* ZrTi7Au2Ag2 [I4mm], +0.75% biaxial strain in the (001) plane: LAK electronic DOS in a window of about ±0.4 eV centered on the Fermi energy 0.605 states/eV per atom